Calculated properties

[vdW-DF3-opt2] CsKI₂O₆ (No. 6), +0.75% (001) biaxial strain: calculated smallest direct gap = 3.139 eV